Calculated properties

[RPBE ΔSCF on r2SCAN+rVV10 geometries] Si-terminated bare CoSi2(111) surface (outermost trilayer Si-Co-Si), surface Co atom (bonded to H and 7 Si, and to Al of the adsorbate; 0.4 Å below the adsorbate-free surface's top heavy atom) beside reacted AlHMe2 (split into CH3Al (on Co and Si), H (on Co and Si) and CH3 (on Si)), coverage 0.91 per nm² (remark: its lab check passed, but had no case like this; other products may be lower): core-level Co 2p3/2 binding-energy shift (relative to the substrate's own line) = -0.04 eV
[LC-ωPBE-D3(BJ)/SMD//B3LYP-D4] Si–N bond-breaking reaction between H2F3⁻ and a cluster mimicking silicon nitride (Si(OH)3-N(SiH3)2) under aqueous conditions, 3 further explicit waters, etchant at 1 mol/L, associative path (remark: this method missed its lab check; the change with temperature is unreliable; ωB97M-V's Si-N barriers are far below those from measured etch rates): log10 of the Eyring rate per bond in s⁻¹ (80 °C, 1 mol/L of etchant) = 2.3
[r²SCAN] baddeleyite-type HfO2, S_O-N_O, charge -1, on the O site with 3 Hf at 2.04 to 2.14 Å and the O site with 4 Hf at 2.14 to 2.25 Å (remark: such values missed their lab check, which had only other elements; the frozen core may make Hf's shifts 10 to 20% too large): initial-state Hf 4f binding-energy shift from the perfect crystal (one atom 1.4 Å from the defect's centre) = -0.57 eV, initial-state Hf 4f binding-energy shift from the perfect crystal (one atom 2.8 Å from the defect's centre) = -0.08 eV, initial-state Hf 4f binding-energy shift from the perfect crystal (one atom 3.0 Å from the defect's centre) = -0.43 eV, initial-state Hf 4f binding-energy shift from the perfect crystal (one atom 3.1 Å from the defect's centre) = -0.47 eV, initial-state Hf 4f binding-energy shift from the perfect crystal (one atom 3.3 Å from the defect's centre) = -0.24 eV, initial-state Hf 4f binding-energy shift from the perfect crystal (one atom 3.6 Å from the defect's centre) = -0.51 eV
[HSE06-D3(BJ)//r2SCAN+rVV10] OH-terminated anatase TiO2(001) with 4.7 terminal OH groups per nm², reaction O-H* + MoO2Cl2 → O-MoO2Cl* + HCl (first ligand exchange), 1.28 nm² cell (remark: r2SCAN+rVV10 missed its lab check on barriers; a more strongly bound state lies off this path): activation barrier (from the adsorbed state) = 0.55 eV, overall barrier (largest rise from any state to a later one, desorption included) = 0.74 eV